Computed values

Compound, Symmetry, System, Theory, Remark, Result
Ca2IrO4, Cmmm, "neutral O vacancy (5-fold site), simulation box of 28 atoms", HSE06, -, DOS near E_F (about ±0.4 eV) 0.290 states/eV per atom
V2Pd2C, R-3m, "neutral Pd vacancy, simulation box of 35 atoms", HSE06, -, DOS near E_F (about ±0.4 eV) 0.644 states/eV per atom
Sc3SnN2, P63/mmc, -, r²SCAN, -, DOS near E_F (about ±0.4 eV) 0.246 states/eV per atom
A15 Nb3Al, Pm-3n, "Mg substituting for Al, 1 in 16", r²SCAN, -, DOS near E_F (about ±0.4 eV) 1.174 states/eV per atom
Ga5NAs4, Imm2, "neutral As vacancy (site 1 of 2), 30-atom cell", PBEsol, -, DOS near E_F (about ±0.4 eV) 0.211 states/eV per atom
alpha-MoB2, P6/mmm, -, LDA, -, DOS near E_F (about ±0.4 eV) 0.486 states/eV per atom
BaSr3Cu2, C2/m, -, PBEsol, -, DOS near E_F (about ±0.4 eV) 0.879 states/eV per atom
Ag4Cu3, R-3m, "neutral Ag vacancy (next to 12 Ag), simulation box of 28 atoms", r2SCAN+SOC, -, DOS near E_F (about ±0.4 eV) 0.267 states/eV per atom
TiMoC2, R-3m, "Mo-site vanadium, 1/7 substitution", rMS-RPBEl, -, DOS near E_F (about ±0.4 eV) 0.344 states/eV per atom
LaPd2Sb2, Cmme, "La-site Y, 1/6 substitution", rev-vdW-DF2, -, DOS near E_F (about ±0.4 eV) 0.388 states/eV per atom
TbNiBC, P4/nmm, "Ni-site Pd, 1/8 substitution", PBEsol, -, DOS near E_F (about ±0.4 eV) 1.630 states/eV per atom; spin polarisation in the vicinity of the Fermi level -84.35 %; net spin magnetic moment per cell 48.99 μ_B; maximum spin magnetic moment on a single atom 5.984 μ_B
kagome KV3Sb5, -, -, mBEEF, -, DOS near E_F (about ±0.4 eV) 0.576 states/eV per atom
Fe2AlSi, P4/mmm, "Fe-site Cu, 1/16 substitution", r2SCAN+rVV10, -, DOS near E_F (about ±0.4 eV) 0.634 states/eV per atom
Y3NbRu4, P4/mmm, "Ni substituting for Ru (8-fold site), 1 in 16", HSE06, -, DOS near E_F (about ±0.4 eV) 0.321 states/eV per atom
NaCu4S4, P-3m1, "neutral Cu vacancy (4-fold site), simulation box of 36 atoms", r²SCAN, -, DOS near E_F (about ±0.4 eV) 0.305 states/eV per atom
Pd6Sb2P, P31m, "neutral Sb-on-Pd antisite (12-fold site), 27-atom cell", HSE06, -, DOS near E_F (about ±0.4 eV) 0.337 states/eV per atom
Pt4Cu3Sn, I4/mmm, -, r2SCAN+D3(BJ)-ATM, -, DOS near E_F (about ±0.4 eV) 0.344 states/eV per atom
L12 TiPt3, -, "Pt-site Mo, 1/24 substitution", rev-vdW-DF2, doubtful, DOS near E_F (about ±0.4 eV) 0.555 states/eV per atom
Sc3ZnGa2, P4/mmm, "Si substituting for Ga, 1 in 8", r²SCAN, -, DOS near E_F (about ±0.4 eV) 0.513 states/eV per atom
Hf2Ti4In3, C2/m, -, PBEsol, -, DOS near E_F (about ±0.4 eV) 1.035 states/eV per atom
ScCo2ZnGe2, P-3m1, "Co-site Al, 1/12 substitution", LDA, -, DOS near E_F (about ±0.4 eV) 0.687 states/eV per atom
Sr3HfV2O9, P-3m1, "vanadium-site Cr, 1/4 substitution", PBEsol, -, DOS near E_F (about ±0.4 eV) 0.251 states/eV per atom; spin polarisation in the vicinity of the Fermi level 15.20 %; net spin magnetic moment per cell 4.033 μ_B; maximum spin magnetic moment on a single atom 2.073 μ_B
Pt5Au, P4/mmm, "Ni substituting for Pt (site 3 of 3), 20% Ni", r²SCAN, -, DOS near E_F (about ±0.4 eV) 0.981 states/eV per atom; spin polarisation in the vicinity of the Fermi level -24.84 %; maximum spin magnetic moment on a single atom 1.064 μ_B
ZrTi3Fe2As3, Amm2, -, HSE06, -, DOS near E_F (about ±0.4 eV) 0.371 states/eV per atom; spin polarisation in the vicinity of the Fermi level -14.42 %; maximum spin magnetic moment on a single atom 2.831 μ_B